Computed values

compound & space group & case & functional & bond distance r_Pd–Si (bond with the largest elongation, shear strain 0%) [Å] & bond distance r_Pd–Si (bond with the largest elongation, shear strain 1.4%) [Å] & bond distance r_Pd–Si (bond with the largest elongation, shear strain 3.5%) [Å] & bond distance r_Pd–Si (bond with the largest elongation, shear strain 7%) [Å] & bond distance r_Pd–Si (bond with the largest elongation, shear strain 8.8%) [Å] & bond distance r_Pd–Si (bond with the largest elongation, shear strain 10.5%) [Å] \\
\hline
Pd2Si & P-62m & Fe2P-type structure, in shear on (11-20) along [0001], other stresses relaxed & r2SCAN & 2.651 & 2.670 & 2.701 & 2.762 & 2.863 & 2.978 \\